We ran optB86b-vdW on r2SCAN geometries on dissolved Ca in ScAl (Pm-3m) (rich limits set by the pure elements or spontaneous vacancies, ignoring other compounds) (remark: the same calculation in r2SCAN missed its lab check; this route is in doubt) and found that its Q (V_Sc mechanism, equilibrium, Sc-rich, from the most stable site) is 2.73 eV, its Sc-rich equilibrium activation enthalpy of diffusion via V_Al, with its most stable site as the zero of energy is 3.32 eV, its Al-rich equilibrium activation enthalpy of diffusion via V_Sc, with its most stable site as the zero of energy is 1.78 eV and its Q (V_Al mechanism, equilibrium, Al-rich, from the most stable site) is 6.17 eV.
We ran RPBE + harmonic transition-state theory on rescaled r2SCAN geometries and vibrations on interstitial Cl diffusion in cubic W (Pm-3n, no. 223) (exposed to Cl2 at 1 bar, extrapolated from infinite dilution, ignoring compound formation) (remark: not checked against measurements) and found that its log10 P (permeability in atoms/m/s, T = 100 °C) is -82.9, its log10 P (permeability in atoms/m/s, T = 400 °C) is -38.1 and its log10 P (permeability in atoms/m/s, T = 800 °C) is -17.3.
We ran optB88-vdW//rev-vdW-DF2 on the dissociation of adsorbed SiH3CH3 into adsorbed SiH2CH3 and H on the Ta-covered, Si-terminated TaSi2(10-12) surface (17.7 Ta nm⁻²) (lateral cell area: 1.53 nm²) (remark: the same calculation in rev-vdW-DF2 missed its lab check on clean surfaces' barriers; the layer has a lower arrangement that the search missed; further bonds break past the saddle) and found that its transition-state energy referenced to the vapour-phase reactant is -2.40 eV and its transition-state destabilisation relative to the clean surface, both energies referenced to the gas (positive = less stable) is -1.81 eV.
When the Si-Si pair (Si_Hf–Si_Hf) in ZrHfO4 (Pc, no. 7) (polar orthorhombic phase, Hf and Zr in alternate (001) planes, charge -1, spin 1/2, about C1 symmetry, nucleus: O with 1 Si at 1.67 Å and 2 Zr at 2.19 to 2.38 Å, 2.38 Å from the atom with the most spin) is calculated with hybrid DFT (HSE06) (remark: this charge is never the stable one), the ¹⁷O HFC principal value Aii (lowest in magnitude) is 1.74 MHz, the ¹⁷O principal hyperfine coupling constant (middle by magnitude) is 2.28 MHz, the ¹⁷O principal hyperfine coupling constant (largest in magnitude) is -7.67 MHz and the core contribution to the ¹⁷O Fermi contact term is 1.87 MHz.
We ran r2SCAN + one-dimensional multiphonon theory with HSE06 coupling on Ru incorporated on the Cd sublattice in CdTe (net magnetization 1 μB (q = +1), 2 μB (q = 0), metastable geometry for q = 0) (remark: the carrier changes its orbital on the way; from an extrapolated curve; other routes probably dominate; such values missed their lab check badly, and real capture can be far faster) and found that its σn(T = 300 K) for direct multiphonon capture of an electron at a defect of charge +1 is 1.1e-18 cm².
We ran rev-vdW-DF2//r2SCAN+rVV10 on the initially bare MgO(100) surface at HCl coverage of 8.5 nm⁻² (A = 1.41 nm² per surface cell) (remark: a rebuilt layer, which a real surface needn't reach) and found that its surface-modification-induced change in vacuum level relative to the electrostatic potential at the slab center is 1.75 eV.
When CH3(ad) on a Rh(111) slab preloaded with 1.9 C5H4Et groups per nm² (lateral cell area: 1.57 nm²) is calculated with rev-vdW-DF2, the net QTAIM charge on the adsorbate is -0.20 e, the adsorption-induced work function change is 0.03 eV and the highest harmonic vibrational frequency of the adsorbate is 3012 cm^-1.
We ran CCSD(T) with a fixed core hole on r2SCAN+rVV10 geometries on a C atom (bonded to 3 H and Al) of gaseous dichloro(methyl)aluminium (AlMeCl2) (isolated molecule) (remark: its lab check passed, but lacked some of these elements) and found that its carbon 1s core-electron binding energy shift (ΔCEBE) from C bonded to 4 H in gaseous CH4 is -0.53 eV.
When O on F's site next to interstitial F in CaF2 (Fm-3m) (charge -1, C3v symmetry, local vibrational mode: the highest of 3, shared by the defect's O and F) is calculated with DFT (r2SCAN), the vibrational frequency in the harmonic approximation is 474 cm^-1, the harmonic LVM frequency with the defect's ¹⁶O replaced by ¹⁸O is 457 cm^-1 and the harmonic wavenumber (⁴⁴Ca in place of ⁴⁰Ca at a Ca 2.32 Å from the defect's O) is 473 cm-1.
When a 5-atom Rh cluster on θ-TaN(0001), with a full layer of NH in the places of the next N (lowest form found, unreacted with the surface) is calculated with DFT (PBEsol) (remark: the same calculation in r2SCAN+rVV10 missed its lab check; the intact adatom is only metastable; rests on an intact structure that is metastable against reacting with the surface; an idealized termination), the −E_form per atom of the adsorbed cluster, relative to isolated adatoms (positive = stable) is 1.36 eV.
When loss of CO from adsorbed Co(CO)3(NO), giving Co(CO)2(NO)* and CO*, on Si-terminated CoSi2(111) already carrying 2.7 N(CH3)2 per nm² (lateral cell area: 1.12 nm²) is calculated with harmonic transition-state theory on optB88-vdW//rev-vdW-DF2 (remark: the same calculation in rev-vdW-DF2 missed its lab check on clean surfaces' barriers; any barrier to entering the layer is left out; DFT didn't follow the whole path; may be too fast, as any rise to the separated fragments isn't counted), the log₁₀ of the reaction probability per gas-surface collision at 300 °C, without blocking by the layer is -4.5.
We ran binary-encounter-Bethe (BEB) theory on G0W0 levels//ωB97X-D3(BJ) on gaseous ReO2(NMe2) (name: (dimethylamido)dioxorhenium) (remark: not checked against measurements) and found that its total electron-impact ionization cross section at 10 eV is 0.301 Å², its total electron-impact ionization cross section at 12 eV is 0.845 Å², its total electron-impact ionization cross section at 15 eV is 2.29 Å², its total electron-impact ionization cross section at 20 eV is 5.64 Å², its total electron-impact ionization cross section at 30 eV is 10.6 Å² and its total electron-impact ionization cross section at 50 eV is 15.0 Å².